crystal, symmetry, case, method, remark, isotropic ⁷³Ge hyperfine coupling a [MHz], axial ⁷³Ge hyperfine coupling b (A∥ = a + 2b) [MHz]
germanium, -, "pair made of C on a lattice site and interstitial H (C_Ge–H_i), at the measured lattice, charge 0, spin 1/2, about C3v symmetry, nucleus: Ge with 4 Ge at 2.43 to 2.45 Å, 3.78 Å from the atom with the most spin, mean of 3 alike", DD-PBE0 on HSE06 geometries, the isotropic part lacks core polarization, -15.7, -1.63
argutite (germanium dioxide), -, "pair made of N on the O site and N on the O site (N_O–N_O), charge -1, spin 1/2, about C1 symmetry, nucleus: Ge with 5 O at 1.87 to 1.93 Å and 1 N at 1.90 Å, 1.9 Å from the atom with the most spin", DD-PBE0 on HSE06 geometries, the isotropic part lacks core polarization, 18.9, 0.47
zinc-blende Si0.5Ge0.5, -, "interstitial vanadium, an ordered alloy, charge +2, spin 3/2, about Td symmetry, nucleus: Ge with 4 Si at 2.39 to 2.40 Å, 4.91 Å from the atom with the most spin, mean of 4 alike", r²SCAN on HSE06 geometries, the isotropic part lacks core polarization, -3.76, -0.44
alpha-alumina, "R-3c, rhombohedral", "pair made of Ge on the Al site and La on the Al site (Ge_Al–La_Al), charge +2, spin 1/2, about C1 symmetry, nucleus: Ge with 6 O at 1.87 to 1.94 Å, part of the defect, 5.34 Å from the atom with the most spin", PBEsol on HSE06 geometries, the isotropic part lacks core polarization, 0.45, -0.02